| Crystal | Space group | Case | Theory | Result |
|---|---|---|---|---|
| TlSe-type In0.5Ga0.5Se | - | p-type carriers | HSE06 with spin–orbit coupling | S at carrier concentration 1e+18 cm⁻³ and T = 900 K 8 μV/K; S at carrier concentration 1e+19 cm⁻³ and T = 900 K 43 μV/K; S at carrier concentration 1e+20 cm⁻³ and T = 900 K 166 μV/K; S at carrier concentration 1e+21 cm⁻³ and T = 900 K 57 μV/K |
| NaTmS2 | R-3m | electrons | r2SCAN with spin–orbit coupling | S at carrier concentration 1e+18 cm⁻³ and T = 900 K -681 μV/K; S at carrier concentration 1e+19 cm⁻³ and T = 900 K -483 μV/K; S at carrier concentration 1e+20 cm⁻³ and T = 900 K -288 μV/K; S at carrier concentration 1e+21 cm⁻³ and T = 900 K -120 μV/K |
| ordered Mg0.25Cd0.75O | P-43m | electron carriers | HSE06 with spin–orbit coupling | S at carrier concentration 1e+18 cm⁻³ and T = 900 K -458 μV/K; S at carrier concentration 1e+19 cm⁻³ and T = 900 K -265 μV/K; S at carrier concentration 1e+20 cm⁻³ and T = 900 K -104 μV/K |
| Au3P11 | Cm | electron carriers | HSE06 with spin–orbit coupling | S at carrier concentration 1e+18 cm⁻³ and T = 900 K -648 μV/K; S at carrier concentration 1e+19 cm⁻³ and T = 900 K -477 μV/K; S at carrier concentration 1e+20 cm⁻³ and T = 900 K -282 μV/K; S at carrier concentration 1e+21 cm⁻³ and T = 900 K -106 μV/K |
| BaSrTiSe4 | P21/m | p-type carriers | r2SCAN with spin–orbit coupling | S at carrier concentration 1e+18 cm⁻³ and T = 900 K 726 μV/K; S at carrier concentration 1e+19 cm⁻³ and T = 900 K 528 μV/K; S at carrier concentration 1e+20 cm⁻³ and T = 900 K 330 μV/K; S at carrier concentration 1e+21 cm⁻³ and T = 900 K 132 μV/K |
| γ-SnF2 | - | electron carriers | HSE06 with spin–orbit coupling | S at carrier concentration 1e+18 cm⁻³ and T = 900 K -707 μV/K; S at carrier concentration 1e+19 cm⁻³ and T = 900 K -509 μV/K; S at carrier concentration 1e+20 cm⁻³ and T = 900 K -315 μV/K; S at carrier concentration 1e+21 cm⁻³ and T = 900 K -148 μV/K |
| high-temperature Ba3Y(BO3)3 | - | electron carriers | HSE06 with spin–orbit coupling | S at carrier concentration 1e+18 cm⁻³ and T = 900 K -732 μV/K; S at carrier concentration 1e+19 cm⁻³ and T = 900 K -534 μV/K; S at carrier concentration 1e+20 cm⁻³ and T = 900 K -338 μV/K; S at carrier concentration 1e+21 cm⁻³ and T = 900 K -153 μV/K |
| Li2O | P42/mnm | p-type carriers | r2SCAN with spin–orbit coupling | S at carrier concentration 1e+18 cm⁻³ and T = 900 K 781 μV/K; S at carrier concentration 1e+19 cm⁻³ and T = 900 K 583 μV/K; S at carrier concentration 1e+20 cm⁻³ and T = 900 K 386 μV/K; S at carrier concentration 1e+21 cm⁻³ and T = 900 K 204 μV/K |